crystal	method	remark	result
a single Co adatom on Mo(110) with Zn in a quarter of its top layer	r²SCAN+rVV10	not checked against measurements; the added element's arrangement is assumed	activation energy for adatom hopping along the easiest direction 0.638 eV; exchange diffusion barrier with a surface atom 0.788 eV
Ta monomer on Ru(10-10)	r²SCAN+rVV10	this method missed its lab check on barriers; the slab's magnetism may be an artefact	activation energy for adatom hopping along the easiest direction 0.322 eV; hopping diffusion barrier along the second easiest direction 1.512 eV; exchange diffusion barrier with a surface atom 1.800 eV